crystal	symmetry	case	method	calculated E_gap [eV]
(110)-oriented Mo4W5Ta surface	P4/mmm	film 6.7 angstroms in thickness	HSE06	0.0
(110)-oriented In2Mg4N surface	I41/amd	film 4.6 angstroms in thickness	PBEsol	0.0